{"formula": "amorphous In-Ga-O with In:Ga = 1:1", "case": "Ga atom (bonded to 4 O; 2.34 Å from the defect) at interstitial H (charge -1; as H on metal; nearest metals In at 1.8 Å, Ga at 2.3 Å, Ga at 2.9 Å, In at 3.0 Å and Ga at 3.2 Å)", "xc": "r²SCAN", "remark": "not checked against measurements; a learned potential made the glass; usually not the lowest form at this charge; without the cell's charged background, about 0.2 eV higher per unit of positive charge; with the core hole its sign may differ", "initial-state Ga 1s core-level shift (CLS) from the mean Ga binding energy in the defect-free film [eV]": -0.01, "defect-induced initial-state shift in the Ga 1s binding energy of the same atom [eV]": -0.12}
{"formula": "amorphous SiO2 with 4.1×10¹⁴ OH/cm²", "case": "reaction Ru(tmm)(CO)3 → Ru(tmm)(CO)2* + CO (Ru(tmm)(CO)3 = tricarbonyl(trimethylenemethane)ruthenium) at a full inhibitor layer of tris(dimethylamino)(methyl)silane (bound by SiMe(NMe2)3 + H* → SiC5H15N2* + C2H7N; 1.4 per nm²), 1.45 nm² slab cell, gas phase at 10 Pa", "xc": "transition-state theory on HSE06-D3(BJ)//r2SCAN+rVV10", "remark": "not checked against measurements; one patch of a glass that a learned potential made; the slab has a lower form; with estimated vibrations", "log10 of the net turnover frequency in s⁻¹ at 150 °C, neglecting competing reactions": -17.4, "log10 of the net turnover frequency in s⁻¹ at 250 °C, neglecting competing reactions": -14.4, "log10 of the net turnover frequency in s⁻¹ at 350 °C, neglecting competing reactions": -12.3}
{"formula": "amorphous InGaZnO4", "case": "In atom (bonded to 6 O at 2.11 to 2.41 Å), defect-free, quenched sample 3", "xc": "r2SCAN with semicore states", "remark": "such values missed their lab check, which had only other elements; a learned potential made the glass; the sign means little, as η is near 1", "¹¹⁵In quadrupolar coupling constant C_Q [MHz]": 234}
{"formula": "GaN(0001) (0.75 ML OH + 0.25 ML H2O, occupying all Ga top sites)", "case": "etch step *Ga + *OH + HCl(g) → *Ga-Cl + H2O(g) (HCl turning OH into H2O), lateral cell area of 1.05 nm²", "xc": "r2SCAN+rVV10", "remark": "other bonds change too; the polar slab has an unscreened field; the surface is metastable, as it has a lower form", "Ga-Cl distance in the product between the atoms that were meant to bond [Å]": 3.83}
{"formula": "the reaction C6H6* + O* → cyclo[CCHCHCHCHCH]* + OH* on Ir(111)", "xc": "harmonic transition-state theory on optB88-vdW//rev-vdW-DF2", "remark": "the same calculation in rev-vdW-DF2 missed its lab check on barriers", "200 °C forward rate constant per site at unit coverages, log10(k/s⁻¹)": -5.2, "300 °C forward rate constant per site at unit coverages, log10(k/s⁻¹)": -1.9, "400 °C forward rate constant per site at unit coverages, log10(k/s⁻¹)": 0.4, "log10 of the reverse rate constant in s⁻¹ at 300 °C, per site at unit coverages": 5.0}
{"formula": "TiGe2", "sg": "Fddd, orthorhombic", "case": "slip along [010] on the (101) plane, spacing of the two atomic layers either side of the cut: 1.03 Å, lattice constants in the order b < a < c", "xc": "r²SCAN", "remark": "not checked against measurements", "unstable stacking-fault energy, relaxed only along the normal [mJ/m²]": 2039, "normalized displacement at the GSFE curve maximum, with atoms relaxed only normal to the fault plane": 0.5, "peak restoring shear stress from the GSFE curve, normal-only relaxation [GPa]": 20.48}
{"formula": "formation of CCHCHC* and an adsorbed hydrogen atom from CHCHCHC* on silicon-terminated C49-type TiSi2(021) (Miller indices for a < c < b)", "xc": "optB88-vdW//rev-vdW-DF2", "remark": "not checked against measurements", "ΔEr (each adsorbed species calculated separately) [eV]": 0.01}
{"formula": "amorphous form of In2O3", "case": "In atom (bonded to 6 O; 3.19 Å from the defect) at interstitial H (charge -1; as a hydroxyl; nearest metals In at 2.7 Å, In at 2.7 Å, In at 2.8 Å, In at 3.0 Å and In at 3.1 Å)", "xc": "r²SCAN", "remark": "not checked against measurements; a learned potential made the glass; it may ionize in a larger cell; metals trap two of the electrons, and in HSE06 such forms are almost never as stable as charge +1; without the cell's charged background, about 0.2 eV higher per unit of positive charge; with the core hole its sign may differ", "initial-state In 1s core-level shift (CLS) from the mean In binding energy in the defect-free film [eV]": -0.18, "defect-induced initial-state shift in the In 1s binding energy of the same atom [eV]": 0.05}